DFT-PBEsol gives neutral V_Au (site 2 of 5) in orthorhombic ordered Ba₀.₅Ca₀.₅Au₅ in Pmmm (24-atom host supercell, chemical potentials taken from the elemental phases) an E_form of 1.0 eV.
DFT-r2SCAN gives a neutral Y-on-Pt antisite (site 1 of 4) in Y3Pt8Cu in Cm (36-atom cell, from the pure elements) (remark: doubtful: it includes the strain energy of another functional's geometry) an E_form of 0.4 eV.
DFT-HSE06 gives neutral V_S (site 8 of 8) in trigonal MgHg₂Zn₅S₈ in P3m1 (48-atom host supercell, chemical potentials taken from the elemental phases) (remark: doubtful: it includes the strain energy of another functional's geometry) an E_form of 3.9 eV.
r²SCAN+SOC predicts that a neutral W-on-Pt antisite (site 2 of 2) in WPt3 in Pmmn (32-atom cell, W-rich) (remark: doubtful: it includes the strain energy of another functional's geometry) has an E_form of 0.2 eV.
MACE-MPA-0 (machine-learned potential) predicts that neutral Hᵢ in trigonal Ta₆CoSn₂ in P31m (27-atom host supercell, chemical potentials taken from the elemental phases) (remark: doubtful) has an E_form of -0.5 eV.
r²SCAN+D3(BJ) predicts that a neutral Au-on-Mg antisite (11-fold site) in Mg4Au2Zn in R-3m (28-atom cell, from the pure elements) has an E_form of 0.2 eV.
DFT-r2SCAN predicts that neutral Al_Ti (next to 6 Al, 4 Pd and 4 Ti) in rhombohedral Ti₃Pd₂Al₂ in R-3m (28-atom host supercell, chemical potentials taken from the elemental phases) has an E_form of -0.2 eV.
DFT-r2SCAN gives neutral V_Pb (site 1 of 2) in orthorhombic Pb₃SnS₄ in Pmn2₁ (32-atom host supercell, chemical potentials taken from the elemental phases) an E_form of 1.5 eV.
DFT-r2SCAN predicts that a neutral Se-on-Bi antisite (site 1 of 2) in Pb7Bi4Se13 in P-1 (48-atom cell, from the pure elements) has an E_form of 1.9 eV.
DFT-r2SCAN gives neutral Fᵢ in orthorhombic ordered Hg₀.₅Zn₀.₅Se in Pmn2₁ (32-atom host supercell, chemical potentials taken from the elemental phases) an E_form of -1.6 eV.
r²SCAN+rVV10 predicts that neutral V_O (site 3 of 6) in triclinic HfTi₂O₆ in P1 (36-atom host supercell, chemical potentials taken from the elemental phases) has an E_form of 5.2 eV.
DFT (LDA) predicts that neutral In_As in orthorhombic InAlAsSb in Pmmn (32-atom host supercell, chemical potentials taken from the elemental phases) (remark: doubtful: it includes the strain energy of another functional's geometry) has an E_form of 0.0 eV.
DFT-HSE06 gives a neutral Ru vacancy (next to 4 Al, 2 Nb and 2 Ti) in Ti2NbRu6Al3 in C2/m (24-atom cell, from the pure elements) (remark: doubtful: it includes the strain energy of another functional's geometry) an E_form of 3.0 eV.
r²SCAN+D3(BJ) predicts that neutral V_Hf (site 1 of 3) in trigonal Hf₃S₄Te₂ in P3m1 (36-atom host supercell, chemical potentials taken from the elemental phases) (remark: doubtful: the cell, or its vacuum, may be too small for this result) has an E_form of 5.0 eV.
r²SCAN+D3(BJ) predicts that neutral V_Sc in orthorhombic SrSc₂O₄ in Cmcm (42-atom host supercell, chemical potentials taken from the elemental phases) has an E_form of 13.7 eV.
DFT-PBEsol predicts that neutral Hᵢ in cubic ScWF₆ in Fm-3m (32-atom host supercell, chemical potentials taken from the elemental phases) has an E_form of 2.0 eV.
DFT (LDA) gives a neutral W vacancy (next to 2 Mo and 6 W) in W7Mo in Im-3m (32-atom cell, Mo-rich) (remark: doubtful: it includes the strain energy of another functional's geometry) an E_form of 3.8 eV.
r²SCAN+SOC gives neutral V_Sn (site 2 of 2) in tetragonal Ag₁₂InSn₃ in P4/mmm (32-atom host supercell, chemical potentials taken from the elemental phases) (remark: doubtful: it includes the strain energy of another functional's geometry) an E_form of 0.5 eV.
r²SCAN+rVV10 gives neutral Wᵢ in monoclinic W₃MoS₇Se in Pm (24-atom host supercell, chemical potentials taken from the elemental phases) (remark: doubtful: the cells may differ in a second way, such as a distortion that only some of them made, so their differences needn't come from the stated change) an E_form of 3.9 eV.
vdW-DF-C09 gives neutral Ga_In in trigonal InGa₃P₂As₂ in P3m1 (32-atom host supercell, chemical potentials taken from the elemental phases) (remark: doubtful: it includes the strain energy of another functional's geometry) an E_form of -0.5 eV.
PET-MAD-S 1.6 (machine-learned potential) gives neutral V_S (site 2 of 3) in monoclinic NbW₃S₃Se₅ in Pm (24-atom host supercell, chemical potentials taken from the elemental phases) (remark: doubtful: it includes the strain energy of another functional's geometry) an E_form of 3.8 eV.
DFT-r2SCAN predicts that neutral V_B in hexagonal Zr₂BTe in P6₃/mmc (32-atom host supercell, chemical potentials taken from the elemental phases) has an E_form of 2.0 eV.
DFT-PBEsol gives a neutral Au-on-Hf antisite in Hf2Au8Zn in C2/m (33-atom cell, from the pure elements) an E_form of 2.2 eV.
WC gives neutral Nᵢ in rhombohedral Nb₃Mo₃SnGe in R3 (32-atom host supercell, chemical potentials taken from the elemental phases) (remark: doubtful: it includes the strain energy of another functional's geometry) an E_form of 0.0 eV.